DFT (r2SCAN) run on SnSrSe2 in #8 finished: average electron effective mass = 0.23 mₑ
evGW0@r²SCAN run on Ge2C3 in #12 finished: calculated direct band gap = 1.432 eV
rVV10 run on BiAsSe in #12, 1 GPa finished: lowest Γ-point phonon frequency excluding acoustic modes (imaginary reported as negative) = -41.99 cm⁻¹
rVV10 run on ReSeTe in #156, in the unit cell of CrSeTe finished: mean nearest-neighbor separation = 2.620 Å, mean distance d_avg of the 6 nearest atoms from the Re site = 2.655 Å
DD-RSH-CAM run on half-Heusler SnCoV in #216 finished: calculated E_gap = 0.87 eV
DFT (PBEsol) run on AlInScN3 in #156 finished: calculated direct band gap = 2.181 eV
DFT (PBEsol) run on AlYBa2O5 in #74, in the unit cell of Ba2InAlO5 finished: lowest Γ-point phonon frequency excluding acoustic modes (imaginary reported as negative) = -65.79 cm⁻¹
DFT (r2SCAN) run on Zn2BeO3 in #44 finished: lowest Γ-point phonon frequency excluding acoustic modes (imaginary reported as negative) = 119.8 cm⁻¹, orientation-averaged phonon thermal conductivity at 300 K = 22.96 W m⁻¹ K⁻¹, isotopically pure lattice thermal conductivity κ_pure at 300 K, averaged over x, y and z = 25.12 W m⁻¹ K⁻¹